Formula	Space group	Method	Result
As2RaTh	R-3m	r²SCAN+rVV10	electron mass (in the ab plane) 0.31 m_e; electron mass (along c) 0.27 m_e
As4Ru6Sc	P-6m2	DFT-r2SCAN	field gradient Vzz (Sc) -1.00 ×10²¹ V/m²; field gradient's asymmetry (Sc) 0.00; quadrupole coupling size (Sc) 5.33 MHz; highest NQR line (Sc) 1.14 MHz
SrFe12B6	R-3m	DFT-r2SCAN	states at the Fermi level 0.51 per eV per atom
Br5Cs2NbS	I4mm	r²SCAN+rVV10	mean electron effective mass 1.70 m_e
FK2NbO3	I4mm	DFT-r2SCAN	electrons per atom (filled shells, F 2p) 5.7; band centre from the valence band top (filled shells, F 2p) -3.33 eV
AgAsCsRb	P21/m	r²SCAN+rVV10	mean Bader charge (Cs) 0.69 e; mean Bader charge (Rb) 0.73 e; mean Bader charge (Ag) -0.23 e; mean Bader charge (As) -1.18 e
Br6KLiNp	P-31c	r²SCAN+U	electrons per atom (filled shells, K 3p) 6.0; band centre from the valence band top (filled shells, K 3p) -11.90 eV; electrons per atom (filled shells, Np 6d) 2.2; electrons per atom (filled shells, Np 5f) 3.8; band centre from the valence band top (filled shells, Np 5f) -0.89 eV; electrons per atom (filled shells, Br 4p) 5.4
B2Mg2Ni5Zn	P4/mbm	DFT-r2SCAN	states at the Fermi level per eV per atom of its element (Ni 3d) 0.50; states at the Fermi level per eV per atom of its element (Zn 3d) 0.008; states at the Fermi level per eV per atom of its element (B 2p) 0.27
BaHInPb	P3m1	r²SCAN+rVV10	electrons per atom (filled shells, Ba 5p) 5.9; band centre from the valence band top (filled shells, Ba 5p) -14.05 eV; electrons per atom (filled shells, In 5s) 1.1; band centre from the valence band top (filled shells, In 5s) -6.09 eV; electrons per atom (filled shells, In 5p) 2.2; band centre from the valence band top (filled shells, In 5p) -3.30 eV
Sr2TiSnO6	C2/m	DFT-r2SCAN	field gradient Vzz (Sr) -2.54 ×10²¹ V/m²; field gradient's asymmetry (Sr) 0.47; quadrupole coupling size (Sr) 18.7 MHz; highest NQR line (Sr) 3.06 MHz; field gradient Vzz (Ti) 0.34 ×10²¹ V/m²; field gradient's asymmetry (Ti) 0.27
Ag2HfIn	Fm-3m	DFT-r2SCAN	volume 19.0 Å³/atom
Ag3Sb	Pmmn	DFT-r2SCAN	nearest neighbours (Ag–Ag) 2.93 Å; nearest neighbours (Ag–Sb) 2.98 Å
RbNa2AsO4	I-42m	DFT-r2SCAN	mean Bader charge (Rb) 0.85 e; mean Bader charge (Na) 0.88 e; mean Bader charge (As) 2.76 e; mean Bader charge (O) -1.34 e
Y6Si2Se3S	C2/m	DFT-r2SCAN	mean Bader charge (Y) 1.75 e; mean Bader charge (Si) -2.16 e; mean Bader charge (Se) -1.52 e; mean Bader charge (S) -1.62 e
Ti6Pt5Ga	C2/m	DFT-r2SCAN	resistivity times mean free path along worst axis 23.1 ×10⁻¹⁶ Ω m²
Sr2InGa3	Fmmm	DFT-r2SCAN	permittivity at 633 nm (ε1) -2.6; permittivity at 633 nm (ε2) 17
Cs2KNp3S8	R3m	r²SCAN+rVV10	mean Bader charge (Cs) 0.81 e; mean Bader charge (K) 0.85 e; mean Bader charge (Np) 2.05 e; mean Bader charge (S) -1.08 e
CaRu2PN	Cmcm	DFT-r2SCAN	absorption of a small sphere in water (400 to 700 nm) 14 μm²/μm³; absorption of a small sphere in water (700 to 1350 nm) 5.4 μm²/μm³
Rb2NaCuCl6	Fm-3m	r²SCAN+rVV10	mean electron effective mass 1.50 m_e
F3MoO2Tl	Imma	r²SCAN+rVV10	field gradient Vzz (Tl) 11.5 ×10²¹ V/m²; field gradient's asymmetry (Tl) 0.69; field gradient Vzz (Mo) -5.97 ×10²¹ V/m²; field gradient's asymmetry (Mo) 0.20; quadrupole coupling size (Mo) 3.18 MHz; highest NQR line (Mo) 0.946 MHz
H3LiSe2	C2/m	r²SCAN+rVV10	mean Bader charge (Li) 0.88 e; mean Bader charge (H) 0.00 e; mean Bader charge (Se) -0.44 e
HgI6SbV	P312	r²SCAN+U+rVV10	net magnetic moment 0.29 μB/atom
GeYZr	P4/nmm	DFT-r2SCAN	volume 23.2 Å³/atom
Zr2V6Sb9	P4/nmm	DFT-r2SCAN	states at the Fermi level 0.53 per eV per atom